DFT results

Task: estimate the RPBE on r2SCAN+rVV10 geometries result for a shorted capacitor of wurtzite Al0.67Sc0.33N (0001) between Mo(110) electrodes (8 cation planes thick, ordered alloy with zigzag chains of the rarer cation, bcc Mo strained to fit the film, abrupt single-domain model, with 1/3 N added for each outermost cation at its top interface, at the bottom electrode) (remark: the same calculation in r2SCAN+rVV10 missed its lab check; an electrode reconstructed; includes any change in the interface's bonding).
Answer: electron barrier change ΔΦn upon polarization switching (away from the electrode minus toward it) -0.36 eV